Simulation summary

According to HISS, a near-interface H_i at the GaAs(001)/pseudomorphic In₀.₅Ga₀.₅P interface (5.3 Å from interface 1 on the In₀.₅Ga₀.₅P side, binds 1 P when charged +1 and 1 Ga when charged -1) (remark: one site in one model; shallow levels aren't counted; its depth differs with its charge) has a stable charge state at the VBM of GaAs of 1 e and a stable charge state at the CBM of GaAs of -1 e. According to hybrid DFT (HSE06), a missing arsenic atom near the interface of Al₀.₂₅Ga₀.₇₅As coherently grown on GaAs(001) (9.2 Å inside the GaAs layer from interface no. 1, 4-fold Ga coordination) (remark: one site in one model; shallow levels aren't counted; the defect moves or rebonds away from this site) has a stable charge state at the VBM of GaAs of 1 e and a stable charge state at the CBM of GaAs of -3 e. At the hybrid DFT (HSE06) level, a Ga vacancy near the interface of a HfO₂ layer on a GaAs(110) substrate (interface 2 (lower GaAs (110) vs HfO₂), 7.1 Å into GaAs, site with 4 As bonds) (remark: one site in one model; shallow levels aren't counted; the defect moves or rebonds away from this site) shows a stable charge state at the VBM of GaAs of 3 e and a stable charge state at the CBM of GaAs of -3 e. At the hybrid DFT (HSE06) level, an As vacancy with added 2 H near the interface of Al2O3 on Ga-terminated GaAs(001) (1.7 Å into the GaAs from interface 1, the upper cation-terminated (001) face of GaAs against Al2O3) (remark: one site in one model; shallow levels aren't counted; includes a wider rearrangement of the stack) shows a stable charge state at the VBM of GaAs of 1 e and a stable charge state at the CBM of GaAs of -1 e.